Calculated properties

We ran MACE-MPA-0 (machine-learned potential) on tetragonal Sr2TiNbO6 [No. 87] (+3% uniaxial strain along [110], other dimensions held) and found that its strain energy per atom is 9.495 meV atom⁻¹ and its stress along the uniaxial loading direction (positive for tension) is 7.488 GPa.

We ran PET-OMat-S (machine-learned potential) on rhombohedral EuOH [No. 166] (-4.5% biaxial strain in the (0001) plane) and found that its strain energy per atom is 38.38 meV atom⁻¹ and its mean in-plane stress σ_∥ (positive = tensile) is -10.27 GPa.

We ran DFT-PBEsol on triclinic ordered Ge0.5SiSn0.5PbC2 [No. 1] (+0.5% uniaxial strain along [001]) and found that its strain energy per atom is 0.251 meV atom⁻¹ and its stress along the uniaxial loading direction (positive for tension) is 1.002 GPa.

We ran PET-OMat-S (machine-learned potential) on Al (-1.2% uniaxial strain along [111]) and found that its strain energy per atom is 0.624 meV atom⁻¹ and its stress along the uniaxial loading direction (positive for tension) is -1.005 GPa.

When hexagonal delafossite ScCuO2 (-2% uniaxial strain along [1-100]) is calculated with r2SCAN+D3(BJ)-ATM, the strain energy per atom is 3.016 meV atom⁻¹ and the stress along the uniaxial loading direction (positive for tension) is -3.825 GPa.

We ran SevenNet-l3i5 (machine-learned potential) on Pb3SeTe2 [Immm] (+2% biaxial strain in the (001) plane) and found that its strain energy per atom is 5.850 meV atom⁻¹ and its mean in-plane stress σ_∥ (positive = tensile) is 1.365 GPa.

When orthorhombic MgNiTh2N4 [No. 25] (+1.5% shear strain between [001] and [100]) is calculated with DFT-HSE06, the strain energy per atom is 0.191 meV atom⁻¹ and the shearing stress (τ) is 0.271 GPa.

We ran PET-MAD-S 1.6+D3(BJ) (machine-learned potential) on 3R-CuInO2 (+1% uniaxial strain along [0001], other dimensions held) and found that its strain energy per atom is 1.457 meV atom⁻¹ and its stress along the uniaxial loading direction (positive for tension) is 3.377 GPa.

When Sn3Ge8Pb [P3m1] (-0.75% biaxial strain in the (11-20) plane) is calculated with MACE-MPA-0 (machine-learned potential), the strain energy per atom is 0.967 meV atom⁻¹ and the mean in-plane stress σ_∥ (positive = tensile) is -0.755 GPa.

We ran MACE-MPA-0 (machine-learned potential) on tetragonal Zr2Al [No. 140] (+4.5% uniaxial strain along [100]) and found that its strain energy per atom is 0.295 meV atom⁻¹ and its stress along the uniaxial loading direction (positive for tension) is 0.425 GPa.

We ran GFN1-xTB (tight binding) on orthorhombic ordered In0.25Ga0.75P0.75As0.25 [No. 38] (+0.5% uniaxial strain along [001]) and found that its strain energy per atom is 0.111 meV atom⁻¹ and its stress along the uniaxial loading direction (positive for tension) is 0.314 GPa.

We ran rev-vdW-DF2 on rhombohedral PtN2O2 [No. 166] (+1.5% biaxial strain in the (0001) plane) and found that its strain energy per atom is 4.155 meV atom⁻¹ and its mean in-plane stress σ_∥ (positive = tensile) is 3.409 GPa.

When tetragonal AgCuZnGeTe4 [No. 82] (+0.75% biaxial strain in the (001) plane) is calculated with DFT-HSE06, the strain energy per atom is 0.563 meV atom⁻¹ and the mean in-plane stress σ_∥ (positive = tensile) is 0.418 GPa.

We ran DFT-r2SCAN on BaPb3S4 [Cmmm] (-0.8% uniaxial strain along [010]) and found that its strain energy per atom is 0.715 meV atom⁻¹ and its stress along the uniaxial loading direction (positive for tension) is -1.030 GPa.

We ran PET-OMat-S (machine-learned potential) on rhombohedral ordered Mg0.5Cd0.5O [No. 166] (-1% biaxial strain in the (0001) plane) and found that its strain energy per atom is 1.957 meV atom⁻¹ and its mean in-plane stress σ_∥ (positive = tensile) is -2.735 GPa.

We ran DFT-PBEsol on monoclinic YSc2In2N5 [No. 8] (+4.5% biaxial strain in the (001) plane) and found that its strain energy per atom is 46.46 meV atom⁻¹ and its mean in-plane stress σ_∥ (positive = tensile) is 11.56 GPa.

We ran DFT-PBEsol on L12 TiPd3 (-3% uniaxial strain along [111]) and found that its strain energy per atom is 13.75 meV atom⁻¹ and its stress along the uniaxial loading direction (positive for tension) is -10.26 GPa.

When hexagonal diamond Si [P63/mmc] (-1% biaxial strain in the (11-20) plane) is calculated with SCC-DFTB (tight binding), the strain energy per atom is 2.729 meV atom⁻¹ and the mean in-plane stress σ_∥ (positive = tensile) is -2.168 GPa.

We ran DFT-PBEsol on In2Ga2As3Sb [P3m1] (-0.8% uniaxial strain along [1-100]) and found that its strain energy per atom is 0.412 meV atom⁻¹ and its stress along the uniaxial loading direction (positive for tension) is -0.599 GPa.

We ran PBEsol+D3 on B1 InN (-1.5% uniaxial strain along [110]) and found that its strain energy per atom is 2.635 meV atom⁻¹ and its stress along the uniaxial loading direction (positive for tension) is -4.490 GPa.

We ran DFT-PBEsol on B20 RuGe [No. 198] (+0.5% uniaxial strain along [110]) and found that its strain energy per atom is 0.266 meV atom⁻¹ and its stress along the uniaxial loading direction (positive for tension) is 1.209 GPa.

When B19 TiAu [No. 51] (-3% biaxial strain in the (100) plane, other dimensions held) is calculated with PET-OMat-S (machine-learned potential), the strain energy per atom is 31.52 meV atom⁻¹ and the mean in-plane stress σ_∥ (positive = tensile) is -10.56 GPa.

When tetragonal ordered Sc0.5Al0.5N [No. 115] (-1% biaxial strain in the (001) plane) is calculated with DFT-r2SCAN, the strain energy per atom is 1.662 meV atom⁻¹ and the mean in-plane stress σ_∥ (positive = tensile) is -2.059 GPa.

We ran PET-MAD-S 1.6 (machine-learned potential) on trigonal BaLa2Se3 [No. 164] (+3.6% shear strain between [11-20] and [0001]) and found that its strain energy per atom is 5.692 meV atom⁻¹ and its shearing stress (τ) is 1.634 GPa.

We ran MACE-MPA-0 (machine-learned potential) on trigonal TaNb5S6 [No. 162] (+1% biaxial strain in the (0001) plane) and found that its strain energy per atom is 2.667 meV atom⁻¹ and its mean in-plane stress σ_∥ (positive = tensile) is 2.723 GPa.

We ran r2SCAN+SOC on tetragonal Ba3PtO4 [No. 139] (+1% biaxial strain in the (001) plane) and found that its strain energy per atom is 3.420 meV atom⁻¹ and its mean in-plane stress σ_∥ (positive = tensile) is 2.950 GPa.

We ran rVV10 on monoclinic ordered In0.5Ga0.5S0.75Se0.25 [No. 8] (+2% biaxial strain in the (100) plane) and found that its strain energy per atom is 5.505 meV atom⁻¹ and its mean in-plane stress σ_∥ (positive = tensile) is 1.652 GPa.

We ran DFT (LDA) on trigonal ordered Mg0.25Zn0.75Se0.5Te0.5 [No. 156] (-2.4% biaxial strain in the (0001) plane) and found that its strain energy per atom is 11.20 meV atom⁻¹ and its mean in-plane stress σ_∥ (positive = tensile) is -2.765 GPa.

When kesterite Cu2ZnSnSe4 [I-4] (-3% uniaxial strain along [001]) is calculated with PET-OMAD-S (machine-learned potential), the strain energy per atom is 2.349 meV atom⁻¹ and the stress along the uniaxial loading direction (positive for tension) is -1.059 GPa.

We ran PET-MAD-S 1.6 (machine-learned potential) on hexagonal Ti [No. 191] (+1.2% uniaxial strain along [1-100]) and found that its strain energy per atom is 1.102 meV atom⁻¹ and its stress along the uniaxial loading direction (positive for tension) is 1.700 GPa.

When AlAs (+0.5% biaxial strain in the (111) plane) is calculated with DFT-r2SCAN, the strain energy per atom is 0.608 meV atom⁻¹ and the mean in-plane stress σ_∥ (positive = tensile) is 0.857 GPa.

We ran DFT-r2SCAN on rhombohedral ordered Sc0.4In0.2Al0.4N [No. 166] (-2.4% biaxial strain in the (0001) plane) and found that its strain energy per atom is 22.07 meV atom⁻¹ and its mean in-plane stress σ_∥ (positive = tensile) is -14.40 GPa.